Calculations on polar orthorhombic Hf0.5Zr0.5O2 (space group 29) with cation-site Mg at 6.25% and compensating O vacancies on 3.12% of the O sublattice ((001) film, ε_xx = ε_yy = +2%, single SQS cell (Hf15Zr15Mg2O62), lowest unconstrained switching pathway found, 32 f.u. switched) with r2SCAN+rVV10 (remark: not checked against measurements) yield a switching barrier of 21.7 meV per formula unit.
Calculations on the polar orthorhombic Pca21 phase of HfO2 in which strontium replaces 6.25% of the cations, filling consecutive cation planes normal to c one at a time, and 3.12% of the oxygen atoms are removed for charge balance (zero stress, Hf30Sr2O62 supercell, lowest-energy unconstrained polarization switching path found for 32 formula units) with r2SCAN meta-GGA (remark: not checked against measurements) yield a switching barrier of 49.6 meV per formula unit.
Calculations on polar orthorhombic (Pca21) ZrO2 with Mg on 3.12% of the cation sites, compensating vacancies on 1.56% of the O sites and uncompensated vacancies on 1.56% of the O sites (stress-free, one quasi-random Zr31MgO62 cell, uniform polarization reversal with the polar and spacer layers swapping roles) with DFT (PBEsol) (remark: not checked against measurements) yield a switching barrier of 40.1 meV per formula unit, an energy of the reversed state relative to the start, with the dopants left in place of 20.6 meV per formula unit and a spontaneous polarization (half the charge switched along c) of 53.9 μC/cm².
Calculations on polar orthorhombic HfO2 (space group 29) with cation-site Y at 6.25% and compensating O vacancies on 1.56% of the O sublattice ((111) film, +3% biaxial strain, Hf30Y2O63 SQS cell, homogeneous polarization switching via Pbcm with O crossing the cation planes) with r2SCAN+rVV10 (remark: not checked against measurements) yield a switching barrier of 184.4 meV per formula unit, an energy of the reversed state relative to the start, with the dopants left in place of -4.1 meV per formula unit, a spontaneous polarization (half the charge switched along c) of 74.5 μC/cm² and a spontaneous polarization (normal to the film) of 41.9 μC/cm².
Calculations on polar orthorhombic (Pca21) ZrO2 with Sc on 3.12% of the cation sites and V on 3.12% of the cation sites (fully relaxed at zero stress, one Zr30ScVO64 special quasirandom structure, uniform switching path that exchanges the polar and spacer layers) with r2SCAN meta-GGA (remark: not checked against measurements) yield a switching barrier of 27.5 meV per formula unit, an energy of the reversed state relative to the start, with the dopants left in place of -1.1 meV per formula unit and a spontaneous polarization (half the charge switched along c) of 46.3 μC/cm².
With r2SCAN+rVV10, we obtain for wurtzite ZnO with 4.17% Na on the cation sublattice compensated by V_O on 2.08% of O sites (no applied stress, one quasirandom Zn46Na2O47 supercell, single-domain homogeneous reversal by way of the h-BN-type structure) (remark: not checked against measurements) a switching barrier of 82.3 meV per formula unit, an energy of the reversed state relative to the start, with the dopants left in place of 1.2 meV per formula unit and a spontaneous polarization (half the charge switched along c) of 81.2 μC/cm².
Calculations on polar orthorhombic ZrO2 (space group 29) with cation-site Zn at 3.12% and compensating O vacancies on 1.56% of the O sublattice ((111) layer under equibiaxial strain of -2%, one Zr31ZnO63 special quasi-random cell, domain-wall-free polarization reversal through the tetragonal phase) with HSE06 on r2SCAN+rVV10 geometries (remark: not checked against measurements) yield a switching barrier of 22.7 meV per formula unit.
Calculations on polar orthorhombic (Pca21) ZrO2 with La on 6.25% of the cation sites and Ta on 6.25% of the cation sites ((001) layer under equibiaxial strain of +2%, one Zr28La2Ta2O64 special quasi-random cell, domain-wall-free polarization reversal through the tetragonal phase) with r2SCAN meta-GGA (remark: not checked against measurements; probably an upper bound; the tetragonal structure is distorted) yield a switching barrier of 4.4 meV per formula unit.
Calculations on polar o-ZrO2 co-doped with cation-site Al (3.12%) and anion-site Cl (1.56%) (stress-free, one Zr31AlO63Cl SQS, most favourable unconstrained ferroelectric reversal path identified in a cell of 32 f.u.) with r2SCAN+rVV10 (remark: not checked against measurements) yield a switching barrier of 34.0 meV per formula unit.
Calculations on polar orthorhombic (Pca21) Hf0.5Zr0.5O2 with N on 3.12% of the anion sites and F on 3.12% of the anion sites (stress-free, one quasi-random Hf16Zr16O60N2F2 cell, uniform polarization reversal with the polar and spacer layers swapping roles) with r2SCAN meta-GGA (remark: not checked against measurements) yield a switching barrier of 75.7 meV per formula unit, an energy of the reversed state relative to the start, with the dopants left in place of 47.6 meV per formula unit and a spontaneous polarization (half the charge switched along c) of 47.9 μC/cm².
With r2SCAN+rVV10, we obtain for polar orthorhombic ZrO2 (space group 29) with a cation-site Ce fraction of 12.5% ((001) film, +2% biaxial strain, Zr28Ce4O64 SQS cell, homogeneous polarization switching via Pbcm with O crossing the cation planes) (remark: not checked against measurements) a switching barrier of 137.1 meV per formula unit, an energy of the reversed state relative to the start, with the dopants left in place of -0.2 meV per formula unit and a spontaneous polarization (half the charge switched along c) of 73.5 μC/cm².
With r2SCAN+rVV10, we obtain for polar orthorhombic (Pca21) HfO2 with Ca on 6.25% of the cation sites and compensating vacancies on 3.12% of the O sites ((111) film at +2% biaxial strain, one quasi-random Hf30Ca2O62 cell, uniform polarization reversal through the tetragonal structure) (remark: not checked against measurements; the tetragonal structure is distorted) a switching barrier of 39.4 meV per formula unit, an energy of the reversed state relative to the start, with the dopants left in place of 33.4 meV per formula unit, a spontaneous polarization (half the charge switched along c) of 38.7 μC/cm² and a spontaneous polarization (normal to the film) of 21.9 μC/cm².
With DFT-LDA, we obtain for w-Al0.75Sc0.25N with 2.08% of the anion sites occupied by C and 2.08% by O (no applied stress, one quasirandom Al36Sc12CN46O supercell, single-domain homogeneous reversal by way of the h-BN-type structure) (remark: not checked against measurements) a switching barrier of 77.7 meV per formula unit, an energy of the reversed state relative to the start, with the dopants left in place of 5.7 meV per formula unit and a spontaneous polarization (half the charge switched along c) of 112.3 μC/cm².
With r2SCAN meta-GGA, we obtain for O-doped wurtzite AlN with O on 6.25% of anion sites and charge-compensating vacancies on 2.08% of cation sites ((0001) film at -3% biaxial strain, Al47N45O3 cell, lowest unconstrained path found for polarization reversal in 48 formula units) (remark: not checked against measurements) a switching barrier of 92.9 meV per formula unit.
Calculations on polar orthorhombic (Pca21) HfO2 with La on 6.25% of the cation sites and Nb on 6.25% of the cation sites (film orientation (001), biaxial strain +2%, one Hf28La2Nb2O64 SQS, switching path: uniform, polar ↔ spacer layer swap) with DFT-LDA (remark: not checked against measurements) yield a switching barrier of 21.7 meV per formula unit, an energy of the reversed state relative to the start, with the dopants left in place of -3.2 meV per formula unit and a spontaneous polarization (half the charge switched along c) of 48.2 μC/cm².
Calculations on polar orthorhombic (Pca21) ZrO2 with Si on 3.12% of the cation sites and Sn on 3.12% of the cation sites (stress-free, one Zr30SiSnO64 SQS, homogeneous ferroelectric reversal, oxygen shifting across the cation planes via the Pbcm phase) with r2SCAN+rVV10 (remark: not checked against measurements) yield a switching barrier of 145.1 meV per formula unit, an energy of the reversed state relative to the start, with the dopants left in place of -3.2 meV per formula unit and a spontaneous polarization (half the charge switched along c) of 80.2 μC/cm².
With DFT (PBEsol), we obtain for polar orthorhombic HfO2 (space group 29) with cation-site Gd at 6.25% and compensating O vacancies on 1.56% of the O sublattice ((001) film, ε_xx = ε_yy = +3%, single SQS cell (Hf30Gd2O63), lowest unconstrained switching pathway found, 32 f.u. switched) (remark: not checked against measurements; the path passes a structure below both polar states; its saddle is one of uniform reversal) a switching barrier of 19.9 meV per formula unit.
With DFT (PBEsol), we obtain for polar orthorhombic (Pca21) HfO2 with uncompensated vacancies on 3.12% of the O sites ((111) film at +2% biaxial strain, Hf32O62 cell, uniform polarization reversal with the polar and spacer layers swapping roles) (remark: not checked against measurements; another path to the same state is lower) a switching barrier of 79.9 meV per formula unit.
Calculations on wurtzite Al0.67Sc0.33N co-doped with Ca (2.08% of cation sites) and Si (2.08% of cation sites) (stress-free, one Al30Sc16SiCaN48 SQS, most favourable unconstrained ferroelectric reversal path identified in a cell of 48 f.u.) with DFT-LDA (remark: not checked against measurements) yield a switching barrier of 58.8 meV per formula unit.
With HSE06 on r2SCAN+rVV10 geometries, we obtain for wurtzite ZnO containing 25 at.% cadmium relative to total cations ((0001) film, ε_xx = ε_yy = -3%, single SQS cell (Zn36Cd12O48), lowest unconstrained switching pathway found, 48 f.u. switched) (remark: not checked against measurements) a switching barrier of 59.7 meV per formula unit.
Calculations on wurtzite AlN co-doped with In (4.17% of cation sites) and Lu (4.17% of cation sites) (no applied stress, one quasirandom Al44In2Lu2N48 supercell, single-domain homogeneous reversal by way of the h-BN-type structure) with HSE06 on r2SCAN+rVV10 geometries (remark: not checked against measurements) yield a switching barrier of 233.4 meV per formula unit.
With HSE06 on r2SCAN+rVV10 geometries, we obtain for polar orthorhombic Hf0.5Zr0.5O2 (space group 29) with a cation-site Ce fraction of 12.5% ((111) film, 0% biaxial strain, Hf14Zr14Ce4O64 SQS cell, homogeneous polarization switching via Pbcm with O crossing the cation planes) (remark: not checked against measurements) a switching barrier of 177.9 meV per formula unit.
Calculations on polar orthorhombic (Pca21) ZrO2 with Mg on 6.25% of the cation sites and Ta on 12.5% of the cation sites (stress-free, one quasi-random Zr26Ta4Mg2O64 cell, uniform polarization reversal through the tetragonal structure) with DFT (PBEsol) (remark: not checked against measurements) yield a switching barrier of 38.5 meV per formula unit, an energy of the reversed state relative to the start, with the dopants left in place of -6.0 meV per formula unit and a spontaneous polarization (half the charge switched along c) of 52.8 μC/cm².
Calculations on wurtzite AlN co-doped with Zn (4.17% of cation sites) and Ge (4.17% of cation sites) (no applied stress, one quasirandom Al44Zn2Ge2N48 supercell, single-domain homogeneous reversal by way of the h-BN-type structure) with DFT-LDA (remark: not checked against measurements) yield a switching barrier of 222.3 meV per formula unit, an energy of the reversed state relative to the start, with the dopants left in place of 1.8 meV per formula unit and a spontaneous polarization (half the charge switched along c) of 136.6 μC/cm².
Calculations on wurtzite AlN co-doped with Be (8.33% of cation sites) and Hf (8.33% of cation sites) (stress-free, one Al40Be4Hf4N48 SQS, most favourable unconstrained ferroelectric reversal path identified in a cell of 48 f.u.) with DFT (PBEsol) (remark: not checked against measurements) yield a switching barrier of 74.3 meV per formula unit.
Calculations on wurtzite ZnO containing 8.33 at.% calcium relative to total cations ((0001) film, ε_xx = ε_yy = -1%, single SQS cell (Zn44Ca4O48), lowest unconstrained switching pathway found, 48 f.u. switched) with r2SCAN meta-GGA (remark: not checked against measurements) yield a switching barrier of 56.1 meV per formula unit.
Calculations on polar orthorhombic ZrO2 (space group 29) with cation-site Ga at 6.25% and compensating O vacancies on 1.56% of the O sublattice (film orientation (001), biaxial strain +1%, one Zr30Ga2O63 SQS, switching path: uniform, polar ↔ spacer layer swap) with HSE06 on r2SCAN+rVV10 geometries (remark: not checked against measurements) yield a switching barrier of 13.9 meV per formula unit.
Calculations on polar orthorhombic (Pca21) HfO2 with In on 6.25% of the cation sites and compensating vacancies on 1.56% of the O sites ((001) film at 0% biaxial strain, one quasi-random Hf30In2O63 cell, lowest unconstrained path found for polarization reversal in 32 formula units) with r2SCAN meta-GGA (remark: not checked against measurements; the path passes a structure below both polar states) yield a switching barrier of 39.1 meV per formula unit.
With HSE06 on r2SCAN+rVV10 geometries, we obtain for wurtzite GaN co-doped with Zn (8.33% of cation sites) and Ti (8.33% of cation sites) ((0001)-oriented film at 0% epitaxial strain, biaxial, one Ga40Zn4Ti4N48 special quasirandom structure, uniform switching through the hexagonal layered (h-BN-type) phase) (remark: not checked against measurements) a switching barrier of 471.8 meV per formula unit.
Calculations on wurtzite AlN with Li on 2.08% of the cation sites and Hf on 4.17% of the cation sites (stress-free, one quasi-random Al45Hf2LiN48 cell, lowest unconstrained path found for polarization reversal in 48 formula units) with HSE06 on r2SCAN+rVV10 geometries (remark: not checked against measurements) yield a switching barrier of 77.2 meV per formula unit.
Calculations on wurtzite GaN with Be on 25% of the cation sites and Si on 25% of the cation sites (stress-free, one quasi-random Ga24Be12Si12N48 cell, lowest unconstrained path found for polarization reversal in 48 formula units) with r2SCAN meta-GGA (remark: not checked against measurements) yield a switching barrier of 90.6 meV per formula unit.
Calculations on polar orthorhombic (Pca21) ZrO2 with Eu on 6.25% of the cation sites and compensating vacancies on 1.56% of the O sites (stress-free, one quasi-random Zr30Eu2O63 cell, uniform polarization reversal through the tetragonal structure) with DFT (PBEsol) (remark: not checked against measurements) yield a switching barrier of 29.0 meV per formula unit, an energy of the reversed state relative to the start, with the dopants left in place of 15.8 meV per formula unit and a spontaneous polarization (half the charge switched along c) of 48.3 μC/cm².